Formula	Space group	Method	Formation energy from the elements [eV/atom]
AgSb2Cl12	P-1, triclinic	rVV10	-0.75